DFT results

GGA-PBE gives fluorite-type PtSn₂ a lowest optical phonon at the zone centre (negative if imaginary) of 121.0 cm⁻¹. GGA-PBEsol gives GeSi3O8 (C2) (+1% biaxial strain in the (001) plane) a longest distance from O to its first shell of neighbours of 1.762 Å and a strain normal to the (001) plane of 0.058 %. PET-OMat-S (machine-learned potential) gives WNbAl6 (C2/m) a lowest optical phonon at the zone centre (negative if imaginary) of 115.6 cm⁻¹. GGA-PBEsol gives ordered Hf₀.₅Ti₀.₅O₂ (No. 31) (+0.75% biaxial strain in the (001) plane) a longest distance from Ti to its first shell of neighbours of 2.005 Å and a strain normal to the (001) plane of -1.195 %. HSE06@PBE predicts that SnO2 (R32) has a computed smallest direct gap of 3.725 eV. As measured, SnO2 (rutile, P42/mnm) has a band gap of 3.5 eV. LDA gives NbWO₄ (No. 119) a formation energy of -2.6 eV/atom. PET-OMat-S (machine-learned potential) gives ordered W₀.₅Mo₀.₅N (No. 156) (remark: without LO-TO splitting) a highest zone-center phonon frequency of 684 cm-1. GGA-PBE gives Sr₂CaHf₂O₇ (No. 107) (at 4.5 GPa) a volume of 14 Å³/atom. GGA-PBEsol gives Sc₂TlP₃ (No. 187) a volume of 20 Å³/atom. GGA-PBEsol predicts that Sr₂HfZrO₆ (No. 123) (on the lattice of Sr2HfTiO6) has a mean distance to the nearest neighbour of 2.162 Å and a mean distance from the Zr site to its 6 nearest neighbours of 2.005 Å. PET-OMAD-S (machine-learned potential) gives Sn₂PbSeTe₂ (No. 164) a formation energy of -0.4 eV/atom. PBE+D3(BJ) gives WMoSe₂Te₂ (No. 156) (+1.5% biaxial strain in the (0001) plane) (remark: doubtful) a static dielectric constant of 17.